Computed values

With HSE06-D3(BJ)//r2SCAN+rVV10, we obtain for the etch step (*O)3SiH + HF(g) + HF(g) → (*O)3SiF + HF(g) + H2(g) (HF replacing H, with a second HF as the proton's relay) on α-cristobalite SiO2(101) with 4.9 Si-H per nm² (cell area 1.63 nm²) a lowest unoccupied eigenvalue of the reacted slab, referenced to the vacuum level, with no gas-phase products present of -0.63 eV.
With r2SCAN with HSE06 band edges, we obtain for the point defect Re(Si) in α-Si3N4 in P31c (6c site, 4-fold coordinated by nitrogen, average site–N distance 1.74 Å) a highest stable charge state of 2 e.
Calculations on an O atom (bonded to 2 Si at 1.62 to 1.70 Å with an angle of 165°; 1.7 Å from the defect's centre; 0.1 Å into the Si from the interface) at a Si dangling bond (backed by two Si and one O) (charge -1; 0.3 Å into the Si from the interface) in a stack of (001)Si/HfO2 structure with PBEsol ΔSCF on HSE06 geometries (remark: atoms' shifts narrowly missed their lab check; one small model of the interface; includes this model's interface dipole) yield an O 1s XPS peak shift toward higher binding energy from the average position inside the amorphous HfO2 before the defect is introduced of -0.16 eV, an O 1s binding energy shift due to initial-state effects, relative to the line averaged over the interior of the amorphous HfO2 before the defect is introduced of -0.09 eV and a ΔBE(O 1s), final-state component, w.r.t. avg. BE inside defect-free a-HfO2 of -0.07 eV.
With RPBE, we obtain for a single Al adatom at an A-type step on Al(111) with Co in every other edge site (remark: the same calculation in r2SCAN+rVV10 missed its lab check on metal adatoms; the adatom is metastable, as it's lower once it enters or rearranges the surface; the clean slab's structure differs between functionals; the added element's arrangement is assumed) an Ead at the lower side of the step edge (isolated-atom reference, negative = stable) of -2.807 eV.